LAK on r2SCAN geometries run on amorphous Ga2O3, O atom (bonded to 3 Ga; 3.95 Å from the defect) at interstitial H (charge -1; as H on metal; nearest metals Ga at 1.5 Å, Ga at 2.9 Å, Ga at 2.9 Å, Ga at 3.0 Å and Ga at 3.0 Å) (remark: such values missed their lab check; a learned potential made the glass; usually not the lowest form at this charge; includes a lasting rearrangement of the glass) finished: ¹⁷O quadrupole coupling C_Q (eQV_zz/h) = 5.98 MHz
harmonic transition-state theory on optB88-vdW//rev-vdW-DF2 run on loss of one Cl atom from adsorbed AlClF to the Al/Ni-terminated NiAl(110) surface, leaving AlF* and Cl* (remark: the same calculation in rev-vdW-DF2 missed its lab check on barriers; the saddle has no imaginary mode on a rigid slab) finished: 200 °C forward rate constant, log10(k/s⁻¹) = 5.7, 300 °C forward rate constant, log10(k/s⁻¹) = 7.0, 400 °C forward rate constant, log10(k/s⁻¹) = 7.8, log10 of the site-normalized backward rate constant in s⁻¹ at unit coverages, 300 °C = 12.1
PBEsol on r2SCAN+rVV10 geometries run on a free-standing (101) film of 5 cation layers cut from non-polar orthorhombic (Pbcn) HfO2, indexed on a 4.9 × 5.7 × 5.2 Å cell, bare (remark: not checked against measurements) finished: surface energy (mean of both faces) = 1.65 J m-2, relative energy with the bulk monoclinic (P21/c) phase set to zero = 973.0 meV per cation, ΔE_bulk of the parent phase relative to the m-phase (P21/c) = 133.1 meV per cation, absolute value of the vacuum-level discontinuity across the film = 0.00 eV
ωB97M-V//ωB97X-D3(BJ) run on gas-phase dissociation Mo(O)Me⁺ → MoO⁺ + CH3 (remark: not checked against measurements; a ground state's spin is unsure) finished: 0 K dissociation energy = 2.90 eV
GGA-PBEsol run on Heusler Ni2VAl (remark: not checked against measurements; the lattice has imaginary phonons at 295 K in one or more functionals) finished: total Fermi surface area, summed over both spins = 30.0 Å⁻², average carrier speed at the Fermi level = 2.64 ×10⁵ m/s, density of states at the Fermi level = 0.881 states/(eV atom)
ωB97M-V/C-PCM//B3LYP-D4 run on the aqueous cleavage of the Si-O bond of SiF3-OSi(OH)3 (a cluster model of SiO2) by H3PO4 with H3O⁺, 3 further explicit waters, etchant at 1 mol/L, its parts already together, associative path (remark: this method missed its lab check; in ωB97M-V/SMD it lies below a neighboring minimum, so is no barrier from that side) finished: ΔG_TS1 referenced to the separate reactants (Si–O bond making and H transfer, T = 25 °C) = 25.8 kJ mol⁻¹, ΔG‡(TS2) with respect to the separated reactants for Si–O bond formation at 25 °C = 49.3 kJ mol⁻¹
LAK on r2SCAN geometries run on a-InGaZnO4 model prepared by cooling at 3 K/ps, Zn atom (bonded to 4 O; 2.57 Å from the defect) at interstitial H (charge -1; as a hydroxyl; nearest metals Zn at 2.3 Å, Zn at 2.6 Å, Zn at 2.6 Å, In at 2.7 Å and Zn at 2.9 Å) (remark: such values missed their lab check; a learned potential made the glass; metals trap two of the electrons, and in HSE06 such forms are almost never as stable as charge +1; includes a lasting rearrangement of the glass) finished: ⁶⁷Zn C_Q = 20.4 MHz
transition-state theory on optB88-vdW//r2SCAN+rVV10 run on TiN (100), bare, tetraisopropoxohafnium adsorbed, surface cell area 1.78 nm², p = 10 Pa (remark: not checked against measurements) finished: base-10 logarithm of the equilibrium fractional coverage of the intact adsorbate at 250 °C, without reactions = 0.0
r2SCAN+rVV10 run on 4H-SiC(000-1) with single-bilayer steps and hydrogen passivation everywhere but the reaction site, reaction CH3* + H* → CH2* + H2(g) (elimination from an adsorbed fragment; the group's H leaves with the other site's H, and its C atom bonds to that site) at two neighbouring atoms of a step's edge (Si-CH3 and Si-H), surface cell area 2.62 nm² finished: Bader charge on the reacting Si atom in the transition state = 2.76 e, Bader charge on the reacting C atom in the transition state = -1.16 e
r2SCAN+rVV10 run on O2 on clean MgO(100), associative (non-dissociative) adsorption at 0.71 nm⁻² finished: surface distortion energy = 0.00 eV, energy cost of distorting the adsorbate from its free geometry to its adsorbed geometry = 0.00 eV, interaction energy between the deformed adsorbate and the deformed surface = -0.16 eV, nonlocal correlation contribution to the adsorption energy (dispersion) = -0.08 eV, zero-point vibrational energy difference upon adsorption = 0.01 eV, maximum harmonic frequency of the adsorbate = 1606 cm^-1
HISS run on bixbyite In2O3 in Ia-3, interstitial O, net spin 1 μB at charge -1 and 0 μB at charge -2 (remark: one charge is never the lowest (negative U); such barriers missed their lab check, and real ones can be far lower) finished: classical electron-capture energy barrier from the crossing of the configuration-coordinate curves, initial charge -1 = 0.05 eV, electron capture barrier from Marcus theory (initial charge state -1) = 0.03 eV
r²SCAN run on tetragonal (P42/nmc) ZrO2 with Si on 6.25% of the cation sites, clamped to the polar phase's (111) plane at -3% biaxial strain, in its own lowest orientation, one quasi-random Zr30Si2O64 cell (remark: the same calculation in r2SCAN+rVV10 missed its lab check; the tetragonal cell is distorted, and is tetragonal only on average) finished: energy relative to the antipolar Pbca film = -96.8 meV per formula unit
PBE0-D3(BJ)//ωB97X-D3(BJ) run on gas-phase dissociative ionization e⁻ + Nb(NtBu)(OH) → Nb(NtBu) + OH⁺ + 2 e⁻ (remark: not checked against measurements; a ground state's spin is unsure) finished: thermochemical threshold at 0 K = 17.59 eV
r2SCAN + Kubo-Greenwood on PBEsol geometries run on a-IrAl, prepared by melt quenching, static atoms (remark: this method missed its lab check on glasses; a learned potential made the glass) finished: residual electrical resistivity ρ_res = 210 micro-ohm cm
RPBE run on single Si adatom on θ-TaN(0001), with a full layer of NH in the places of the next N (remark: not checked against measurements; an idealized termination) finished: E_b of the adatom relative to the free atom (negative = bound) = -3.936 eV
r²SCAN run on PtAl2 in Fm-3m, brittle cleavage parallel to the (110) crystallographic plane, C1 (fluorite) structure, split between adjacent atomic planes spaced 2.09 Å, Pt and Al in the top layer of each half (remark: not checked against measurements) finished: work of cleavage into two relaxed (1×1) surfaces = 2.98 J m-2, unrelaxed work of separation (both surfaces combined) = 3.09 J m-2, maximum traction under rigid separation = 20.8 GPa, crack opening at the maximum of the traction–separation curve = 0.6 Å, unrelaxed cleavage energy per broken bond = 0.59 eV
LAK ΔSCF on r2SCAN geometries run on amorphous In-Ga-Zn-O (In:Ga:Zn = 5:1:6), Ga atom (neighbours O at 1.83, 1.89 and 1.89 Å; H at 1.62 Å; nearest metal Zn at 3.13 Å; 1.62 Å from the defect) at an O vacancy holding one H (charge -1; as H on metal; the missing O was bonded to 1 In, 1 Ga and 1 Zn; nearest metals Ga at 1.8 Å, Zn at 2.1 Å, In at 2.7 Å, In at 3.0 Å and Zn at 3.0 Å) (remark: not checked against measurements; a learned potential made the glass; it may ionize in a larger cell; metals trap two of the electrons, and in HSE06 such forms are almost never as stable as charge +1; includes a lasting rearrangement of the glass; without the cell's charged background, about 0.2 eV higher per unit of positive charge) finished: Ga 2p binding energy relative to the average for gallium in the defect-free film = 0.54 eV
LAK on r2SCAN geometries run on amorphous indium zinc oxide with an atomic In:Zn ratio of 2:1, Zn atom (bonded to 4 O; 3.33 Å from the defect) at an O vacancy (charge 0; the missing O was bonded to 2 In and 2 Zn; nearest metals In at 1.7 Å, Zn at 2.2 Å, In at 2.4 Å, Zn at 2.6 Å and Zn at 3.3 Å) (remark: such values missed their lab check; a learned potential made the glass) finished: ⁶⁷Zn C_Q = 21.9 MHz
harmonic transition-state theory on r2SCAN+rVV10//rev-vdW-DF2 run on reaction AlH3(N(CH3)3)* → AlH2(N(CH3)3)* + H* on Al-terminated RuAl(100) precovered with 14.9 Al per nm², 1.07 nm² surface supercell (remark: the same calculation in rev-vdW-DF2 missed its lab check on clean surfaces' barriers; the layer is metastable; may be too fast, as any rise to the separated fragments isn't counted) finished: log10 of the probability of reaction per surface impingement from the gas at 300 °C = 0.0
r2SCAN on r2SCAN+rVV10 geometries run on (0001) surface of β-Si3N4 with NH2 and NH coverages of 6.0 and 6.0 nm⁻², adsorbed product of the step Hf-N-H* + SiH2Cl2 → Hf-N-SiH2Cl* + HCl (earlier: HfCl4 binds at N-H and loses Cl as HCl, then NH3 replaces the grafted group's Cl with NH2, releasing HCl (three times)), adsorbate coverage of 0.67 per nm² (remark: the product may have lower forms) finished: change in vacuum level on adsorption (after minus before) = 1.48 eV
HSE06 run on MgAl2O4 spinel in Fd-3m, Hf on Mg's site, with the pure elements as reservoirs (remark: a hybrid suits this metal reservoir poorly; not checked against measurements) finished: energy of defect formation with the Fermi level at the gap centre = 0.04 eV, preferred defect charge q with the electron chemical potential at mid-gap = 2 e, defect formation energy ΔH_D,q (q = +2, E_F = E_V) = -7.14 eV, defect formation energy ΔH_D,q (q = +1, E_F = E_V) = -1.30 eV, defect formation energy ΔH_D,q (q = 0, E_F = E_V) = 5.41 eV
RPBE//r2SCAN+rVV10 run on Si(111), with one H on each top Si atom, etch step (*Si)SiH2Cl + HF(g) → *SiH + SiH2ClF(g) (HF breaking the last Si-Si back bond), 1.15 nm² cell (remark: r2SCAN+rVV10 missed its lab check on barriers) finished: activation barrier relative to the adsorbed state = 1.62 eV, energy of the transition state relative to the isolated reactants = 1.56 eV, backward barrier from the adsorbed product state = 2.67 eV
transition-state theory on optB88-vdW//r2SCAN+rVV10 (no better than guessing on published processes) run on H-passivated Si(100)-2×1 surface (one H per dimer atom) relative to amorphous SiO2 with 4.1 OH groups per nm², initial uptake of SiH3Cl with no inhibitor, precursor partial pressure 10 Pa (remark: r2SCAN+rVV10 missed its lab check on sticking probabilities; first steps on ideal surfaces, not a film's selectivity; one patch of a glass that a learned potential made; the slab has a lower form; this approach missed its lab check on selectivity) finished: base-10 logarithm of the ratio of uptake rates on H-passivated Si versus SiO2 at 400 °C = -5.8, base-10 logarithm of the ratio of uptake rates on H-passivated Si versus SiO2 at 500 °C = -4.8, base-10 logarithm of the ratio of uptake rates on H-passivated Si versus SiO2 at 600 °C = -4.1
PBE0-D3(BJ)//ωB97X-D3(BJ) run on gas-phase dissociative ionization e⁻ + ZrCl3(SMe) → ZrCl3 + SMe⁺ + 2 e⁻ (remark: not checked against measurements) finished: thermochemical threshold at 0 K = 12.65 eV
LDA on r2SCAN+rVV10 geometries run on (0001)-oriented wurtzite ZnO between short-circuited silicon-terminated NiSi2(111) electrodes, monodomain film of 8 cation layers, NiSi2 in the fluorite structure strained to match it, abrupt interfaces (remark: not checked against measurements; carriers spilled into the film in r2SCAN+rVV10, so barriers and fields reflect a pinned band edge, not the interface) finished: out-of-plane E-field in the film (negative if depolarizing) = 2.7 MV/cm
ωB97M-V//ωB97X-D3(BJ) run on gas-phase dissociation IrCp(CO)(py)⁺ → IrCp(CO)⁺ + pyridine, py: pyridine (remark: not checked against measurements) finished: 0 K dissociation energy = 2.84 eV
ωB97M-V/SMD//B3LYP-D4 run on Ge(SiH3)(OH)2-SiH3 + HO2⁻ reaction in aqueous solution (Ge–Si bond oxidation, SiGe cluster model), stepwise oxidation mechanism, 2 additional explicit waters, etchant concentration 1 mol/L (remark: this method missed its lab check) finished: ΔE_el(separated reactants → reactant complex) = -50.3 kJ mol⁻¹, electronic energy of TS1 (Ge–O bond formation) relative to the isolated reactants = -43.8 kJ mol⁻¹, electronic energy change from the separated reactants to the first intermediate (adduct) = -55.4 kJ mol⁻¹, electronic energy of the second transition state relative to the separated reactants (Si-O forms and Ge-O breaks) = -45.0 kJ/mol, electronic energy of the second intermediate relative to the separated reactants (with the bond whole) = -66.9 kJ/mol, TS3 electronic energy (Ge-Si bond breaks, vs. free reactants) = -48.2 kJ mol⁻¹
transition-state theory on HSE06-D3(BJ)//r2SCAN+rVV10 with a CCSD(T) cluster correction run on amorphous SiO2 with a surface OH concentration of 4.1 × 10¹⁴ cm⁻², etch step (*O)3Si(OH) + H2O(g) + H2O(g) → (*O)2Si(OH)2 + *OH + H2O(g) (H2O breaking the Si-O back bond, with a second H2O as the proton's relay), Si site with initial Si-O bond lengths of 1.60, 1.63, 1.64 and 1.64 Å, cleavage of the 1.64 Å bond, 1.45 nm² surface cell (remark: r2SCAN+rVV10 missed its lab check on barriers; a higher saddle may lie on the way; one patch of a glass that a learned potential made; one site of one small amorphous model; the surface is metastable, as it has a lower form) finished: log10 of the rate constant in s⁻¹ for passage from the adsorbed state through the TS at 25 °C = -16.0, log10 of the rate constant in s⁻¹ for passage from the adsorbed state through the TS at 250 °C = -4.4, log10 of the rate constant in s⁻¹ for passage from the adsorbed state through the TS at 600 °C = 1.7
ωB97X-D3(BJ) run on gaseous IrHF2, name: difluorohydridoiridium finished: zero-point energy = 0.300 eV
r²SCAN run on amorphous gallium zinc oxide with an atomic Ga:Zn ratio of 5:1, Ga atom (bonded to 5 O; 3.94 Å from the defect) at an O vacancy holding one H (charge -1; as H on metal; the missing O was bonded to 2 Ga and 2 Zn; nearest metals Ga at 1.4 Å, Ga at 1.7 Å, Ga at 2.1 Å, Ga at 3.0 Å and Ga at 3.6 Å) (remark: not checked against measurements; a learned potential made the glass; metals trap two of the electrons, and in HSE06 such forms are almost never as stable as charge +1; without the cell's charged background, about 0.2 eV higher per unit of positive charge; with the core hole its sign may differ) finished: Ga 1s BE shift (initial state only) vs. mean Ga BE of the defect-free film = -0.15 eV, initial-state chemical shift of the Ga 1s XPS binding energy from the same atom's defect-free value = -0.01 eV
PBEsol on r2SCAN geometries run on TaSi2 in P6222, Ge replacing Ta at a stacking fault with (0001) fault plane, displacement vector 1/6[2-1-10] (remark: not checked against measurements; a lower structure may be missing) finished: ΔE_seg (site adjacent to the fault plane, nearest position, negative = segregation favored) = -0.129 eV
LC-ωPBE-D3(BJ)/SMD//B3LYP-D4 run on Sn–O bond scission in Sn(OH)2F-OSn(OH)3, a molecular model of SnO2, via acidic hydrolysis with H3O⁺ in water, reactants plus 3 explicit H2O, etchant conc. 1 M, hydrolysis route (remark: this method missed its lab check; includes the metal's uptake of water; the metal may hold too few waters; forms with a further bridge, which can be much lower, were left out) finished: G(reactant complex) − G(separated reactants) at 25 °C = -86.8 kJ mol⁻¹, relative Gibbs free energy of the Sn–O cleavage TS at 25 °C (separated reactants = 0) = -42.7 kJ mol⁻¹, product-complex free energy at 25 °C, referenced to the free reactants = -75.9 kJ mol⁻¹